DFT results

| crystal | space group | case | functional | remark | result |
|---|---|---|---|---|---|
| Ba2CaSe3 | P-3m1 | - | DFT (LDA) | without LO-TO splitting | highest-frequency Γ mode without LO–TO splitting 222 cm-1 |
| ordered Cs0.5K0.5GaPb | P4mm | - | DFT-HSE06 | doubtful: it relaxed to a cell whose proportions differ from the given one's by over 8% | formation energy per atom -0.16 eV atom⁻¹ |
| ordered Sn0.25Si0.25Ge0.5 | Pmm2 | 3 GPa | DFT (LDA) | - | volume per atom 23.2 Å³ per atom |
| CsIBr6 | R-3m | - | DFT-PBEsol | - | K0 10 GPa |
| BaPdAgGa | R3m | - | LDA+SOC | - | N(E) within ~0.2 eV of EF 0.581 states/eV per atom; average Fermi velocity 5.229 10⁵ m/s |
| Ga3NPSb | P3m1 | shear strain of +1.5% between the [0001] and [11-20] directions | DFT-HSE06 | - | N(E) within ~0.2 eV of EF 0.080 states/eV per atom; ΔE vs. the undeformed cell 0.516 meV per atom; τ 0.558 GPa |
| CaAl2S4 | I422 | - | SG4 | - | static dielectric constant ε0 12.0 |
| Pd3Sn | Pmmn | - | DFT-HSE06 | without LO-TO splitting | highest-frequency Γ mode without LO–TO splitting 203 cm-1 |